A neutral Te-on-Ga antisite (next to 3 Se and 1 Te) in Ga2Se2Te [Cc] (40-atom cell, from the pure elements) was studied in PET-OMat-S (machine-learned potential), where its formation energy E$_f$ equals 2.37 eV.
A neutral Rh vacancy (next to 2 Cr and 10 Rh) in CrRh7 [Fm-3m] (32-atom cell, Rh-rich) was studied in DFT-r2SCAN, where its formation energy E$_f$ equals 1.96 eV.
Within WC, a neutral O vacancy (6-fold site) in Ca6GeO8 [Fm-3m] (30-atom cell, from the pure elements) (remark: doubtful: it includes the strain energy of another functional's geometry) is found to have a formation energy E$_f$ of 7.26 eV.
A neutral C vacancy (V$_{\mathrm{C}}$) (next to 3 Nb and 3 Ti) in TiNb$_2$Ta$_2$C$_5$ [R3m] (40-atom supercell, referenced to the pure elements) was studied in DFT-PBEsol, where its formation energy E$_f$ equals 0.64 eV.
Within DFT-PBEsol, a neutral O vacancy (site 1 of 3) in Sr3Gd4O9 [R3] (32-atom cell, from the pure elements) is found to have a formation energy E$_f$ of 6.00 eV.
A neutral Ga vacancy (V$_{\mathrm{Ga}}$) (site 2 of 3) in Ga$_3$Sr$_4$Ge [Pmm2] (32-atom supercell, referenced to the pure elements) was studied in SevenNet-l3i5 (machine-learned potential), where its formation energy E$_f$ equals 0.92 eV.
Within DFT-HSE06, a neutral As vacancy (V$_{\mathrm{As}}$) (site 1 of 2) in ordered In$_{0.5}$Ga$_{0.5}$P$_{0.25}$As$_{0.75}$ [C2] (32-atom supercell, referenced to the pure elements) (remark: doubtful: it includes the strain energy of another functional's geometry) is found to have a formation energy E$_f$ of 3.09 eV.
A neutral Ir vacancy in IrIn3 [Cmcm] (24-atom cell, In-rich) was studied in TM (remark: doubtful: it includes the strain energy of another functional's geometry), where its formation energy E$_f$ equals 0.38 eV.
Within DFT-r2SCAN, a neutral Zn vacancy (site 2 of 5) in MgCd2Zn5O8 [Pm] (32-atom cell, from the pure elements) is found to have a formation energy E$_f$ of 5.92 eV.
Within DFT-HSE06, a neutral O vacancy (V$_{\mathrm{O}}$) (next to 3 Mg and 1 Zn) in ordered Mg$_{0.5}$Zn$_{0.5}$O [P6$_3$mc] (32-atom supercell, referenced to the pure elements) (remark: doubtful: it includes the strain energy of another functional's geometry) is found to have a formation energy E$_f$ of 5.59 eV.
A neutral Zr vacancy in ZrPd2Si2 [Cmc21] (30-atom cell, from the pure elements) was studied in r²SCAN-L (remark: doubtful: it includes the strain energy of another functional's geometry), where its formation energy E$_f$ equals 2.99 eV.
A neutral Se vacancy (V$_{\mathrm{Se}}$) (site 1 of 3) in ordered GeSe$_{0.75}$Te$_{0.25}$ [Pm] (32-atom supercell, referenced to the pure elements) was studied in DFT (LDA) (remark: doubtful: it includes the strain energy of another functional's geometry), where its formation energy E$_f$ equals 2.46 eV.
Within DFT-r2SCAN, neutral Zn on the Pd site (Zn$_{\mathrm{Pd}}$) (site 3 of 3) in GaZn$_3$Pd$_4$Ba$_2$ [P-4m2] (30-atom supercell, referenced to the pure elements) is found to have a formation energy E$_f$ of 1.06 eV.
A neutral Co vacancy (V$_{\mathrm{Co}}$) (next to 4 B, 4 Co and 7 Fe) in Co$_3$Fe$_5$B$_4$ [Cm] (36-atom supercell, referenced to the pure elements) was studied in r²SCAN+rVV10 (remark: doubtful: it includes the strain energy of another functional's geometry), where its formation energy E$_f$ equals 2.04 eV.
Within DFT-PBEsol, a neutral O interstitial (O$_{\mathrm{i}}$) in Au$_3$Ba$_2$Si [Pmm2] (24-atom supercell, referenced to the pure elements) is found to have a formation energy E$_f$ of -4.18 eV.
A neutral La vacancy in La2Ni4AgP3 [P-4m2] (30-atom cell, from the pure elements) was studied in WC (remark: doubtful: it includes the strain energy of another functional's geometry), where its formation energy E$_f$ equals 4.73 eV.
Within DFT-PBEsol, a neutral Zr-on-Cu antisite in Zr2CuAs4 [P-4m2] (28-atom cell, from the pure elements) (remark: doubtful) is found to have a formation energy E$_f$ of 0.95 eV.
A neutral Sn vacancy (V$_{\mathrm{Sn}}$) in SnSc$_2$MgN$_4$ [Pmm2] (32-atom supercell, referenced to the pure elements) was studied in DFT (LDA) (remark: doubtful: it includes the strain energy of another functional's geometry), where its formation energy E$_f$ equals 6.88 eV.
A neutral Ag vacancy (V$_{\mathrm{Ag}}$) in CuAgBa$_2$ [R3m] (28-atom supercell, referenced to the pure elements) was studied in DFT-HSE06 (remark: doubtful: it includes the strain energy of another functional's geometry), where its formation energy E$_f$ equals 0.88 eV.
A neutral Mo vacancy (Vac$_{\mathrm{Mo}}$) (site 2 of 3) in VMo$_3$SeTe$_7$ [P3m1] (36-atom supercell, referenced to the pure elements) was studied in rev-vdW-DF2 (remark: doubtful), where its formation energy E$_f$ equals 3.37 eV.
Within PET-OMat-S (machine-learned potential), a neutral S vacancy (V$_{\mathrm{S}}$) (site 2 of 4) in MnCu$_4$Si$_2$S$_7$ [P1] (28-atom supercell, referenced to the pure elements) is found to have a formation energy E$_f$ of 2.60 eV.
The neutral Se self-interstitial (Se$_{\mathrm{i}}$) in BiSeO$_3$Cl [P2$_1$2$_1$2$_1$] (24-atom supercell, referenced to the pure elements) was studied in DFT-HSE06, where its formation energy E$_f$ equals 1.88 eV.
Neutral Si on the Ni site (Si$_{\mathrm{Ni}}$) in Ni$_4$TiHf$_2$Si$_4$ [Immm] (33-atom supercell, referenced to the pure elements) was studied in AM05 (remark: doubtful: it includes the strain energy of another functional's geometry), where its formation energy E$_f$ equals 1.44 eV.
A neutral Li interstitial (Li$_{\mathrm{i}}$) in potassium aurate [Cmcm] (48-atom supercell, referenced to the pure elements) was studied in DFT-HSE06 (remark: doubtful: it includes the strain energy of another functional's geometry), where its formation energy E$_f$ equals -0.24 eV.